1. Ba3 Na1 O6 Os1 [R-3c, no. 167]: HSE06 computed band gap Eg 2.8 eV
2. Cl8 Cs2 Zr1 [C2/m, no. 12]: HSE06 computed band gap Eg 4.1 eV
3. As1 S1 Sc1 [Pnma, no. 62]: HSE06 computed band gap Eg 0.5 eV
4. Mg4 O9 Sb2 [P-1, no. 2]: r2SCAN computed band gap Eg 3.1 eV
5. Nb2 S4 Sr1 [Pbcm, no. 57]: r2SCAN computed band gap Eg 0.8 eV
6. Ca1 Ni2 Zr1 [P4/mmm, no. 123]: r2SCAN computed band gap Eg 0.0 eV
7. TlCdVF6 [Imma]: HSE06 computed band gap Eg 3.6 eV
8. Ir2 Pd1 S4 [Pnma, no. 62]: HSE06 computed band gap Eg 1.2 eV
9. Ca4 Mn1 N4 [Pnma, no. 62]: HSE06 computed band gap Eg 2.0 eV
10. Bi2 S5 Sn2 [P-3m1, no. 164]: HSE06 computed band gap Eg 0.7 eV
11. Ga2 In1 Y6 [Immm, no. 71]: r2SCAN computed band gap Eg 0.0 eV
12. In1 Li1 Pd1 Th1 [F-43m, no. 216]: HSE06 computed band gap Eg 0.5 eV